Simulation summary

[r2SCAN on r2SCAN+rVV10 geometries] Mo(110)-(2×1)-O (θ = 1/2, 3-fold hollow sites), surface Mo atom (bonded to O and 10 Mo, and to C of the adsorbate; 1.0 Å below the adsorbate-free surface's top heavy atom; one of 2 alike) beside reacted W(CO)6 (split into C5O5W (on Mo and O) and CO (on Mo)), coverage = 0.89/nm2 (remark: other products may be lower): Bader effective charge of molybdenum in the ground state = 0.64 e, Bader atomic charge q(Mo) in the core-hole final state, hole charge counted = 0.19 e